Computed values

aqueous conversion of [Bi(OH)(H2O)5]²⁺ (pentagonal pyramidal, singlet) to [Bi(OH)(H2O)4]²⁺ (square pyramidal, singlet), reaction balanced with liquid water by r²SCAN-D4/SMD//B3LYP-D4 with no outer waters (remark: not checked against measurements) -> standard ΔG at 25 °C 7.6 kJ/mol
aqueous conversion of [Cu(C2H4N4)(H2O)5]²⁺ (octahedral, doublet, ligand bound by 1 ring N, protonated at ring N) to [Cu(C2H4N4)(H2O)4]²⁺ (square pyramidal, doublet, ligand bound by 1 ring N, protonated at ring N), balanced by liquid water; ligand, in any protonation state: 3-amino-1,2,4-triazole by ωB97M-V/SMD//B3LYP-D4 with no outer waters (remark: not checked against measurements) -> standard ΔG at 25 °C 8.9 kJ/mol
aqueous conversion of [LaF4(H2O)3]⁻ (distorted pentagonal bipyramidal, singlet) to [LaF4(H2O)]⁻ (trigonal bipyramidal, singlet), reaction balanced with liquid water by r²SCAN-D4/SMD//B3LYP-D4 with no outer waters (remark: not checked against measurements) -> standard ΔG at 25 °C -7.1 kJ/mol
aqueous conversion of [BiF3(H2O)4] (capped trigonal prismatic, singlet) to [BiF3(H2O)2] (square pyramidal, singlet), reaction balanced with liquid water by ωB97M-V/SMD//B3LYP-D4 with 12 explicit outer waters and a learned potential's vibrations (remark: not checked against measurements; unsure by about 10 kJ/mol) -> standard ΔG at 25 °C 13.0 kJ/mol
the aqueous conversion of [Hf(C6H5O2)(OH)(H2O)5]²⁺ (dodecahedral, singlet, ligand bound by 1 phenolic O and 1 phenolic OH, protonated at coordinated phenolic O) to [Hf(C6H4O2)(H2O)5]²⁺ (capped trigonal prismatic, singlet, ligand bound by 2 phenolic O), balanced by liquid water; ligand, in any protonation state: catecholate by PBE0-D3(BJ)/SMD//B3LYP-D4 with no outer waters (remark: not checked against measurements) -> standard ΔG at 25 °C -16.1 kJ/mol
aqueous conversion of [Pb(NO3)(OH)(H2O)2] (roughly square pyramidal, singlet, ligand bound by 2 O) to [Pb(NO3)(OH)(H2O)] (seesaw, singlet, ligand bound by 2 O), balanced by liquid water; ligand, in any protonation state: nitrate by LC-ωPBE-D3(BJ)/SMD//B3LYP-D4 with no outer waters (remark: not checked against measurements) -> standard ΔG at 25 °C -8.7 kJ/mol
aqueous conversion of [MoO(H2O)5]²⁺ (distorted octahedral, singlet) to [Mo(OH)2(H2O)4]²⁺ (octahedral, triplet), reaction balanced with liquid water by r²SCAN-D4/SMD//B3LYP-D4 with no outer waters (remark: not checked against measurements) -> standard ΔG at 25 °C -10.5 kJ/mol
aqueous conversion of [Mg(NH3)(OH)(H2O)4]⁺ (octahedral, singlet) to [Mg(NH3)(OH)(H2O)2]⁺ (tetrahedral, singlet), reaction balanced with liquid water by PBE0-D3(BJ)/SMD//B3LYP-D4 with no outer waters (remark: not checked against measurements) -> standard ΔG at 25 °C 12.8 kJ/mol
the aqueous conversion of [Cd(SO4)(H2O)5] (octahedral, singlet, ligand bound by 1 sulfuryl O) to [Cd(SO4)(H2O)6] (capped trigonal prismatic, singlet, ligand bound by 1 sulfuryl O), balanced by liquid water; ligand, in any protonation state: sulfate by ωB97M-V/SMD//B3LYP-D4 with 12 explicit outer waters and a learned potential's vibrations (remark: not checked against measurements; unsure by about 10 kJ/mol) -> standard ΔG at 25 °C 3.0 kJ/mol
aqueous conversion of [Ga(C6H4NO2)(H2O)4]²⁺ (octahedral, singlet, ligand bound by 1 carboxyl O and 1 ring N) to [Ga(C6H5NO2)(OH)(H2O)4]²⁺ (octahedral, singlet, ligand bound by 1 carboxyl O, protonated at ring N), balanced by liquid water; ligand, in any protonation state: picolinate by PBE0-D3(BJ)/SMD//B3LYP-D4 with no outer waters (remark: not checked against measurements) -> standard ΔG at 25 °C 23.1 kJ/mol
aqueous conversion of [Ga(C6H5O2)(H2O)4]²⁺ (octahedral, singlet, ligand bound by 1 phenolic O and 1 phenolic OH, protonated at coordinated phenolic O) to [Ga(C6H5O2)(H2O)5]²⁺ (octahedral, singlet, ligand bound by 1 phenolic O, protonated at phenolic O), balanced by liquid water; ligand, in any protonation state: catecholate by ωB97M-V/SMD//B3LYP-D4 with 12 explicit outer waters and a learned potential's vibrations (remark: not checked against measurements; unsure by about 10 kJ/mol) -> standard ΔG at 25 °C 18.0 kJ/mol
the aqueous conversion of [Ge(C2H3O2)(C2H4O2)(OH)3] (trigonal bipyramidal, singlet, ligand bound by 2 carboxyl O, protonated at carboxyl O) to [Ge(C2H3O2)2(OH)2(H2O)2] (octahedral, singlet, ligand bound by 2 carboxyl O), balanced by liquid water; ligand, in any protonation state: acetate by PBE0-D3(BJ)/SMD//B3LYP-D4 with no outer waters (remark: not checked against measurements) -> standard ΔG at 25 °C 30.9 kJ/mol
aqueous conversion of [Ce(NH2O)(H2O)6]²⁺ (distorted dodecahedral, doublet, ligand bound by 1 O on N and 1 amine N) to [Ce(NH2O)(H2O)7]²⁺ (capped square antiprismatic, doublet, ligand bound by 1 O on N and 1 amine N), balanced by liquid water; ligand, in any protonation state: hydroxylamine by PBE0-D3(BJ)/SMD//B3LYP-D4 with no outer waters (remark: not checked against measurements) -> standard ΔG at 25 °C 5.2 kJ/mol
the aqueous conversion of [HfF5(H2O)2]⁻ (pentagonal bipyramidal, singlet) to [HfF5(H2O)]⁻ (octahedral, singlet), balanced by liquid water by r²SCAN-D4/SMD//B3LYP-D4 with no outer waters (remark: not checked against measurements) -> standard ΔG at 25 °C -16.8 kJ/mol
aqueous conversion of [Cu(NO3)2(H2O)4] (octahedral, doublet, ligand bound by 2 O) to [Cu(NO3)2(H2O)3] (square pyramidal, doublet, ligand bound by 2 O), balanced by liquid water; ligand, in any protonation state: nitrate by ωB97M-V/SMD//B3LYP-D4 with 12 explicit outer waters and a learned potential's vibrations (remark: not checked against measurements; unsure by about 10 kJ/mol) -> standard ΔG at 25 °C 5.0 kJ/mol
the aqueous conversion of [Ca(C6H5O7)(H2O)5]⁻ (dodecahedral, singlet, ligand bound by 1 alcohol OH and 2 carboxyl O, protonated at coordinated alcohol O) to [Ca(C6H5O7)(H2O)3]⁻ (octahedral, singlet, ligand bound by 1 alcohol OH and 2 carboxyl O, protonated at coordinated alcohol O), balanced by liquid water; ligand, in any protonation state: citrate by PBE0-D3(BJ)/SMD//B3LYP-D4 with no outer waters (remark: not checked against measurements) -> standard ΔG at 25 °C -4.5 kJ/mol
aqueous conversion of [RuO2F(OH)2]⁻ (trigonal bipyramidal, singlet) to [RuO2F(OH)2]⁻ (trigonal bipyramidal, triplet) by ωB97M-V/SMD//B3LYP-D4 with no outer waters (remark: not checked against measurements; a closed shell was kept, though an open one is lower) -> standard ΔG at 25 °C -1.2 kJ/mol
aqueous conversion of [MoO3(C2H4NO2)(H2O)]⁻ (distorted octahedral, singlet, ligand bound by 1 amine N and 1 carboxyl O) to [MoO3(C2H4NO2)]⁻ (trigonal bipyramidal, singlet, ligand bound by 1 amine N and 1 carboxyl O), balanced by liquid water; ligand, in any protonation state: glycinate by PBE0-D3(BJ)/SMD//B3LYP-D4 with no outer waters (remark: not checked against measurements) -> standard ΔG at 25 °C -11.7 kJ/mol
aqueous conversion of [Ce(C2H3O2)(H2O)7]²⁺ (tricapped trigonal prismatic, doublet, ligand bound by 2 carboxyl O) to [Ce(C2H3O2)(H2O)8]²⁺ (capped square antiprismatic, doublet, ligand bound by 1 carboxyl O), balanced by liquid water; ligand, in any protonation state: acetate by PBE0-D3(BJ)/SMD//B3LYP-D4 with no outer waters (remark: not checked against measurements) -> standard ΔG at 25 °C 3.6 kJ/mol
the aqueous conversion of [Zn(H2PO4)2(H2O)3] (trigonal bipyramidal, singlet, ligand bound by 2 phosphoryl O, protonated at phosphoryl O ×4) to [Zn(H2PO4)2(H2O)4] (octahedral, singlet, ligand bound by 2 phosphoryl O, protonated at phosphoryl O ×4), balanced by liquid water; ligand, in any protonation state: phosphate by ωB97M-V/SMD//B3LYP-D4 with 12 explicit outer waters and a learned potential's vibrations (remark: not checked against measurements; unsure by about 10 kJ/mol) -> standard ΔG at 25 °C 11.0 kJ/mol
the aqueous conversion of [Pb(C6H5N3)(H2O)4]²⁺ (square pyramidal, singlet, ligand bound by 1 ring N, protonated at ring N) to [Pb(C6H5N3)(H2O)5]²⁺ (octahedral, singlet, ligand bound by 1 ring N, protonated at ring N), balanced by liquid water; ligand, in any protonation state: benzotriazole by ωB97M-V/SMD//B3LYP-D4 with 12 explicit outer waters and a learned potential's vibrations (remark: not checked against measurements; unsure by about 10 kJ/mol) -> standard ΔG at 25 °C 11.0 kJ/mol
aqueous conversion of C3H6NO2S⁻ (singlet, protonated at thiol S) to C3H6NO2S⁻ (singlet, protonated at amine N), ligand, in any protonation state: L-cysteinate by ωB97M-V/SMD//B3LYP-D4 with 12 explicit outer waters and a learned potential's vibrations (remark: not checked against measurements; unsure by about 10 kJ/mol) -> standard ΔG at 25 °C 3.0 kJ/mol
aqueous conversion of [Pb(OH)(H2O)4]⁺ (roughly square pyramidal, singlet) to [Pb(OH)(H2O)3]⁺ (seesaw, singlet), reaction balanced with liquid water by LC-ωPBE-D3(BJ)/SMD//B3LYP-D4 with no outer waters (remark: not checked against measurements) -> standard ΔG at 25 °C -12.9 kJ/mol
aqueous conversion of [Cu(C2H2N3)(H2O)5]⁺ (octahedral, doublet, ligand bound by 1 ring N) to [Cu(C2H3N3)(OH)(H2O)2]⁺ (square planar, doublet, ligand bound by 1 ring N, protonated at ring N), balanced by liquid water; ligand, in any protonation state: 1,2,4-triazole by LC-ωPBE-D3(BJ)/SMD//B3LYP-D4 with no outer waters (remark: not checked against measurements) -> standard ΔG at 25 °C -7.9 kJ/mol
aqueous conversion of [Zn(C2H3N3)2(H2O)4]²⁺ (octahedral, singlet, ligand bound by 2 ring N, protonated at ring N ×2) to [Zn(C2H3N3)2(H2O)3]²⁺ (trigonal bipyramidal, singlet, ligand bound by 2 ring N, protonated at ring N ×2), balanced by liquid water; ligand, in any protonation state: 1,2,4-triazole by LC-ωPBE-D3(BJ)/SMD//B3LYP-D4 with no outer waters (remark: not checked against measurements) -> standard ΔG at 25 °C -8.1 kJ/mol
aqueous conversion of [WO2(C9H6NO)(OH)(H2O)] (distorted octahedral, singlet, ligand bound by 1 phenolic O and 1 ring N) to [WO2(C9H6NO)(OH)] (trigonal bipyramidal, singlet, ligand bound by 1 phenolic O and 1 ring N), balanced by liquid water; ligand, in any protonation state: 8-hydroxyquinolinate by ωB97M-V/SMD//B3LYP-D4 with no outer waters (remark: not checked against measurements) -> standard ΔG at 25 °C 10.6 kJ/mol
aqueous conversion of [Co(CH2N5)2(H2O)4] (octahedral, quartet, ligand bound by 2 ring N) to [Co(CH2N5)2(H2O)3] (trigonal bipyramidal, quartet, ligand bound by 2 ring N), balanced by liquid water; ligand, in any protonation state: 5-aminotetrazolate by LC-ωPBE-D3(BJ)/SMD//B3LYP-D4 with no outer waters (remark: not checked against measurements) -> standard ΔG at 25 °C 7.7 kJ/mol
aqueous conversion of [VOCl(OH)(H2O)2] (distorted trigonal bipyramidal, doublet) to [VOCl(OH)(H2O)3] (octahedral, doublet), reaction balanced with liquid water by r²SCAN-D4/SMD//B3LYP-D4 with no outer waters (remark: not checked against measurements) -> standard ΔG at 25 °C 13.0 kJ/mol
aqueous conversion of [NiF4(H2O)2]²⁻ (distorted octahedral, triplet) to [NiF4]²⁻ (tetrahedral, triplet), reaction balanced with liquid water by ωB97M-V/SMD//B3LYP-D4 with no outer waters (remark: not checked against measurements; a species may have a lower form) -> standard ΔG at 25 °C 7.8 kJ/mol
the aqueous conversion of [In(NH3)2(OH)(H2O)3]²⁺ (distorted octahedral, singlet) to [In(NH3)2(OH)(H2O)4]²⁺ (pentagonal bipyramidal, singlet), balanced by liquid water by r²SCAN-D4/SMD//B3LYP-D4 with no outer waters (remark: not checked against measurements) -> standard ΔG at 25 °C 20.0 kJ/mol
the aqueous conversion of [Hf(C2H4NO2)(OH)4]⁻ (distorted octahedral, singlet, ligand bound by 1 amine N and 1 carboxyl O) to [Hf(C2H4NO2)(OH)4(H2O)]⁻ (pentagonal bipyramidal, singlet, ligand bound by 1 amine N and 1 carboxyl O), balanced by liquid water; ligand, in any protonation state: glycinate by LC-ωPBE-D3(BJ)/SMD//B3LYP-D4 with no outer waters (remark: not checked against measurements) -> standard ΔG at 25 °C 31.9 kJ/mol
aqueous conversion of [Sb(C2O4)(OH)(H2O)] (seesaw, singlet, ligand bound by 2 carboxyl O) to [Sb(C2O4)(OH)(H2O)2] (square pyramidal, singlet, ligand bound by 2 carboxyl O), balanced by liquid water; ligand, in any protonation state: oxalate by ωB97M-V/SMD//B3LYP-D4 with 12 explicit outer waters and a learned potential's vibrations (remark: not checked against measurements; unsure by about 10 kJ/mol) -> standard ΔG at 25 °C 13.0 kJ/mol